We ran r2SCAN with HSE06 band edges on the Ag/In₂AsP (110) interface (remark: this method failed a lab check: a barrier's change between two contacts on one III–V crystal; this method failed a lab check: a barrier's change between two nitrides or other such compounds on Si or Ge) and found that its Φ_Bn is 0.111 eV and its Φ_Bp is 0.639 eV.
We ran r2SCAN+rVV10 with HSE06 band edges on the LaAlO₃ (101̄4) (rhombohedral perovskite structure)–CoAl (110) interface and found that its Φ_Bn is 1.55 eV.
We ran r2SCAN+rVV10 with HSE06 band edges on a Ta₂C (101̄0)/Ca₄Bi₂O (001) Schottky contact (remark: this method failed a lab check: a barrier's change between two metals on one substrate) and found that its Φ_Bn is 0.875 eV and its Φ_Bp is 0.0476 eV.
We ran r2SCAN+rVV10 on trigonal SiO₂ (101̄0) covered by t-ZrO₂ (100) and found that its shortest nearest-neighbor distance across the interface is 1.63 angstrom.
When P6/mmm YCu5(11-21) on F-43m BP(110) is calculated with r2SCAN+rVV10, the shortest nearest-neighbor distance across the interface is 2.03 angstrom and the interfacial dipole energy is -1.62 eV.
We ran r2SCAN+rVV10 on K₂O (111) covered by NiGe (101) and found that its shortest nearest-neighbor distance across the interface is 3.27 angstrom and its interfacial dipole energy is 2.88 eV.
We ran r2SCAN+rVV10 with HSE06 band edges on Fm-3m Ag(111) on P-31m CdAs2O6(10-11), fit 3 (remark: this method failed a lab check: a barrier's change between two metals on one substrate) and found that its Φ_Bn is 0.511 eV and its Φ_Bp is 3.71 eV.
We ran r2SCAN+rVV10 on Ca2(CO3)F2 (Pbcn) and found that its E_form is -3.2 eV per atom.
When Fm-3m K2SiF6(111) on P63/mmc BaNiO3(10-10) is calculated with r2SCAN+rVV10 with HSE06 band edges, the band offset VBM(K₂SiF₆) − VBM(BaNiO₃) is -4.09 eV and the band offset CBM(K₂SiF₆) − CBM(BaNiO₃) is 2.91 eV.
When LaGaO3/CaHf0.25Sn0.75O3 on LaAl0.75Y0.25O3(001) is calculated with a dielectric-dependent hybrid + SOC (remark: this method failed a lab check: barrier for electrons), the band offset CBM(CaHf₀.₂₅Sn₀.₇₅O₃) − CBM(LaGaO₃) is -0.555 eV.
We ran HSE06 + SOC on the In₀.₇₅Al₀.₀₆₂₅Ga₀.₁₈₇₅As/In₀.₃₁₂₅Al₀.₆₈₇₅As₀.₁₂₅Sb₀.₈₇₅ heterojunction grown on In₀.₈₇₅Ga₀.₁₂₅As(001) and found that its band offset CBM(In₀.₃₁₂₅Al₀.₆₈₇₅As₀.₁₂₅Sb₀.₈₇₅) − CBM(In₀.₇₅Al₀.₀₆₂₅Ga₀.₁₈₇₅As) is 1.19 eV, its band offset VBM(In₀.₇₅Al₀.₀₆₂₅Ga₀.₁₈₇₅As) − VBM(In₀.₃₁₂₅Al₀.₆₈₇₅As₀.₁₂₅Sb₀.₈₇₅) is -0.429 eV, its calculated band gap of In₀.₇₅Al₀.₀₆₂₅Ga₀.₁₈₇₅As is 0.442 eV and its calculated band gap of In₀.₃₁₂₅Al₀.₆₈₇₅As₀.₁₂₅Sb₀.₈₇₅ is 1.21 eV.
We ran r2SCAN+rVV10 on the ZrO₂ (111) (baddeleyite structure)–K (110) interface and found that its interlayer distance at the interface is 2.04 angstrom.